Computed values

crystal & system & functional & remark & log10 of the uptake rate on W(110) over that on SiO2 (150 °C) & log10 of the uptake rate on W(110) over that on SiO2 (250 °C) & log10 of the uptake rate on W(110) over that on SiO2 (350 °C) \\
\hline
clean tungsten (110) versus OH-terminated amorphous SiO₂ (4.1 OH/nm²) & initial uptake of tetrakis(ethylmethylamido)hafnium after the inhibitor butanal (100 Pa; a full layer wherever it stays), precursor at 10 Pa & transition-state theory on rev-vdW-DF2//r2SCAN+rVV10 (no better than guessing on published processes) & this method missed its lab check on sticking probabilities; first steps on ideal surfaces, not a film's selectivity; one patch of a glass that a learned potential made; the slab has a lower form; this approach missed its lab check on selectivity; uptake on SiO2 may be too high; uptake on W(110) may be too high & -27.9 & -24.7 & -22.5 \\